First-principles data

A thin (110)-oriented layer of RuIr8 (about 12 Å thick ({100} on the underlying cubic axes), with Co for the outermost Ir) was studied in HISS (remark: doubtful: the result may owe much to the strain of another method's geometry), where its work function equals 3.34 eV. A thin (110)-oriented layer of Ti4AgZn (about 8 Å thick) was studied in PBEsol (remark: doubtful: the cells may be in different spin or electronic states, so their differences needn't come from the stated change), where its work function equals 4.17 eV.